Calculated properties

Cl2 adsorbed on Si-CH3-terminated a-SiO2 (4.1 Si-CH3 nm⁻²), molecular adsorption, coverage 0.69 nm⁻²
functional: r2SCAN+rVV10
remark: one small patch, and a learned potential made the glass; at best metastable, as a reacted form is lower in r2SCAN+rVV10
smallest interatomic distance between non-bonded adsorbate Cl and surface O atoms: 2.76 Å
largest change in Cl-Cl bond length on adsorption: 0.015 Å